First-principles data

Calculations on Na2Mn2Se3 in C2/c with r2SCAN and HSE06 yield a low-frequency dielectric constant of 8.5.

With r²SCAN, we obtain for monoclinic MoY2O6 a low-frequency dielectric constant of 17.5.

With r2SCAN and HSE06, we obtain for monoclinic Ba2CuP2O8 in No. 12 a low-frequency dielectric constant of 6.5.

Calculations on orthorhombic Zn2NI in No. 62 with r²SCAN yield a low-frequency dielectric constant of 21.5.

With r²SCAN, we obtain for triclinic Y5La3O12 in No. 1 a low-frequency dielectric constant of 14.8.

With r2SCAN and r2SCAN+rVV10, we obtain for VOF3 in P21/c a low-frequency dielectric constant of 4.8.

Calculations on Cs3AlGe2O7 in C2/c with r²SCAN yield a low-frequency dielectric constant of 7.3.

Calculations on trigonal AlScCu2O4 in No. 164 with r²SCAN yield a low-frequency dielectric constant of 10.8.

With r²SCAN, we obtain for monoclinic GaAgSr2F8 in No. 12 a low-frequency dielectric constant of 7.9.

Calculations on tetragonal actinium oxychloride in No. 129 with r²SCAN yield a low-frequency dielectric constant of 13.3.

With r²SCAN, we obtain for rhombohedral cesium beryllium borate fluoride in No. 155 a low-frequency dielectric constant of 4.9.

Calculations on CuCdAlS3 in Cm with r²SCAN yield a low-frequency dielectric constant of 8.9.

Calculations on alpha-magnesium silver antimonide with r²SCAN yield a low-frequency dielectric constant of 31.7.

With r²SCAN, we obtain for KAuO2 in Pmmm a low-frequency dielectric constant of 7.9.

With r2SCAN+U and HSE06, we obtain for orthorhombic Ni4ZnO5 in No. 71 a low-frequency dielectric constant of 13.3.

Calculations on cubic RuScBa2O6 in No. 225 with r2SCAN and HSE06 yield a low-frequency dielectric constant of 30.3.